vdW-DF-cx gives a neutral Hf monovacancy in hafnium carbide [I4/mmm] (+0.5% biaxial strain in the (001) plane, 32-atom supercell) a density of states within about 0.4 eV of the Fermi level of 0.245 states/eV per atom.
DFT-r2SCAN gives Mn6Ni16P7 [Fm-3m] a density of states within about 0.4 eV of the Fermi level of 0.427 states/eV per atom, a spin polarisation near the Fermi level of -22.29 % and a largest spin moment on one atom of 3.846 μB.
RPBE gives a 2D slab of ZrTi2Se6 (remark: doubtful) a density of states within about 0.4 eV of the Fermi level of 0.208 states/eV per atom.
DFT-PBE predicts that RuIrW2O10 [Cm] has a density of states within about 0.4 eV of the Fermi level of 0.233 states/eV per atom.
DFT-r2SCAN gives FeB-type lanthanum monosilicide [Pnma] a density of states within about 0.4 eV of the Fermi level of 0.759 states/eV per atom.
DFT-PBEsol gives Pd substituting for Ni in FeNiB2 [Amm2] (1/6 substitution) a density of states within about 0.4 eV of the Fermi level of 0.459 states/eV per atom, a spin polarisation near the Fermi level of -6.99 %, a net spin moment of the cell of 5.84 μB and a largest spin moment on one atom of 1.057 μB.
DFT-PBE gives Ge substituting for Al (4-fold site) in SrAl4 [I4/mmm] (1/20 substitution) a density of states within about 0.4 eV of the Fermi level of 0.291 states/eV per atom.
r2SCAN+rVV10 predicts that ordered Sn0.25Si1.25Ge0.5C [P1] has a density of states within about 0.4 eV of the Fermi level of 0.077 states/eV per atom.
DFT (LDA) predicts that Pt substituting for Ir (site 1 of 2) in ZrMoIr2Si2 [Pmn21] (1/8 substitution) has a density of states within about 0.4 eV of the Fermi level of 0.538 states/eV per atom.
DFT (LDA) predicts that Au substituting for Ni (next to 6 Si) in WNiSi [Amm2] (with 25% gold) has a density of states within about 0.4 eV of the Fermi level of 0.618 states/eV per atom.
DFT-PBE gives ordered K0.5Na0.5 [Pm-3m] a density of states within about 0.4 eV of the Fermi level of 0.541 states/eV per atom, a shear modulus (Hill average) of 2.82 GPa, a Young's modulus (Hill average) of 7.42 GPa and a Poisson's ratio (Hill average) of 0.315.
DFT-PBEsol gives Li3FeCo2O6 [C2/m] a density of states within about 0.4 eV of the Fermi level of 0.276 states/eV per atom, a spin polarisation near the Fermi level of -17.12 % and a largest spin moment on one atom of 3.603 μB.
optB88-vdW predicts that W substituting for Ti (next to 6 N) in Ti2CN [R-3m] (with 25% tungsten) has a density of states within about 0.4 eV of the Fermi level of 0.343 states/eV per atom.
DFT-PBE gives Ga substituting for Si in CaAl2Si2 [P-3m1] (with 25% gallium) a density of states within about 0.4 eV of the Fermi level of 0.206 states/eV per atom.
DFT-PBE gives WSiC2 [P63mc] a density of states within about 0.4 eV of the Fermi level of 0.389 states/eV per atom.
rVV10+SOC gives F substituting for N (next to 6 Nb) in ordered Ta0.5Nb0.5N [P-6m2] (with 6.25% fluorine) a density of states within about 0.4 eV of the Fermi level of 0.208 states/eV per atom.
DFT (LDA) gives a neutral Hf-on-Zr antisite defect in ordered Hf0.5Zr0.5Se1.5Te0.5 [P3m1] (cell size N_atoms = 24) a density of states within about 0.4 eV of the Fermi level of 0.202 states/eV per atom.
DFT-r2SCAN gives NbWS2Se2 [P-6m2] (remark: doubtful) a density of states within about 0.4 eV of the Fermi level of 0.361 states/eV per atom.
PBE+D3(BJ) gives S substituting for Se (site 1 of 3) in ordered HfSe1.5Te0.5 [P3m1] (1/12 substitution) a density of states within about 0.4 eV of the Fermi level of 0.402 states/eV per atom.
DFT-PBEsol predicts that Si4Sn3Ge [P-43m] has a density of states within about 0.4 eV of the Fermi level of 0.037 states/eV per atom.
DFT (LDA) predicts that Ti2CSn MAX phase has a density of states within about 0.4 eV of the Fermi level of 0.483 states/eV per atom.
DFT-PBE gives L10 NiPd a density of states within about 0.4 eV of the Fermi level of 1.456 states/eV per atom, a spin polarisation near the Fermi level of -61.46 % and a largest spin moment on one atom of 0.831 μB.
DFT-PBEsol predicts that ordered HfTa1.5Nb1.5C4 [Cm] has a density of states within about 0.4 eV of the Fermi level of 0.319 states/eV per atom.
DFT-PBE gives the neutral O interstitial in simple cubic germanium (cell size N_atoms = 32) a density of states within about 0.4 eV of the Fermi level of 0.502 states/eV per atom.